When the reaction O-H* + B2H6 → O-B2H5* + H2 on dried amorphous SiO2, with strained, exposed Si and 1.4 free OH per nm² (1.45 nm² cell) is calculated with HSE06-D3(BJ)//r2SCAN+rVV10 (remark: r2SCAN+rVV10 missed its lab check on barriers; one patch of a glass that a learned potential made; other bonds change too; the slab has a lower form), the activation barrier (from the adsorbed state) is 1.15 eV and the transition-state energy (relative to the separated reactants) is 0.71 eV.
When the reaction F* + H* → HF (ligand's removal by adsorbed hydrogen; following HF → F* + H*) on Ir(111) clean surface (slab model with a 1.02 nm² lateral cell) is calculated with rev-vdW-DF2//r2SCAN+rVV10 (remark: not checked against measurements), the activation barrier (from the start of the path) is 0.53 eV and the reverse barrier (from the adsorbed products) is 0.54 eV.